First-principles data

TiSi2 in Fddd, no. 70, vacancy-assisted Ir migration, Ti-site substitutional–vacancy pair, vacancy also on the Ti site, a shortest and c longest axis; r²SCAN (remark: not checked against measurements); solute-vacancy binding energy (positive if they attract): 0.49 eV